[r2SCAN+rVV10] amorphous HfO₂ with 6.7 OH/nm², full inhibitor layer of (3-aminopropyl)triethoxysilane (bound by APTES + H* → SiC7H18NO2* + C2H6O), 1.19 nm² supercell, coverage of 1.7 molecules/nm² (remark: one patch of a glass that a learned potential made): energy of the highest occupied electronic state of the slab with respect to the vacuum level = -5.21 eV, conduction-band edge of the slab with respect to the vacuum level = -0.85 eV
[transition-state theory on rev-vdW-DF2//r2SCAN+rVV10] alpha-cristobalite SiO₂(101) with 4.9 surface Si-H sites/nm², reaction Si-H* + Hf(MeCp)2Me(OMe) → Si-Hf(MeCp)2(OMe)* + CH4 (Hf(MeCp)2Me(OMe) = methoxo(methyl)bis(methylcyclopentadienyl)hafnium), A = 1.63 nm², P = 10 Pa (remark: this method missed its lab check on sticking probabilities; with estimated vibrations): log10(r_net / s⁻¹) per site at 150 °C, competing reactions neglected = -18.9, log10(r_net / s⁻¹) per site at 250 °C, competing reactions neglected = -16.1, log10(r_net / s⁻¹) per site at 350 °C, competing reactions neglected = -14.2, log10(r_net / s⁻¹) per site at 450 °C, competing reactions neglected = -12.8
[r2SCAN+rVV10] bare (110) face of tungsten, (cyclopentadienyl)tris(dimethylamido)hafnium adsorbed on a full inhibitor layer of 1-octanethiol (bound by OctSH → C8H17S* + ½ H2; 6.1 per nm²), less one molecule per cell,, supercell area of 1.48 nm²: shortest distance from the molecule's N to an inhibitor's H = 2.71 Å, precursor Hf height above the top non-hydrogen atom of the undisturbed layer = 3.5 Å, Q_Bader(adsorbate) = 0.00 e
[r2SCAN+rVV10] pristine TiN(100), reaction [C2H4S2]H* + Ru(EtCp)2 → [C2H4S2]Ru(EtCp)* + EtCpH (Ru(EtCp)2 = bis(ethylcyclopentadienyl)ruthenium) at a full inhibitor layer of 1,2-ethanedithiol (bound by ethanedithiol → C2H5S2* + ½ H2; 3.4 per nm²), supercell area of 1.78 nm² (remark: an unconfirmed saddle; other bonds change too; the reference layer relaxed to a lower form): H–C distance of the forming or breaking bond in the activated complex = 1.48 Å, Ru–S distance of the forming or breaking bond in the activated complex = 2.37 Å, S–H distance of the forming or breaking bond in the activated complex = 1.56 Å, d(Ru–C)_TS, shortest of 5 reacting pairs = 2.12 Å, reacting ruthenium–carbon distance at the transition state, longest of 5 = 3.09 Å
[r2SCAN+rVV10] bare (0001) face of ruthenium, tris(acetylacetonato)rhodium adsorbed on a full inhibitor layer of aniline (bound by aniline → C6H6N* + ½ H2; 1.9 per nm²), less one molecule per cell,, supercell area of 1.57 nm² (remark: not checked against measurements): molecular adsorption energy, E(surface + molecule) − E(surface) − E(molecule) = -1.89 eV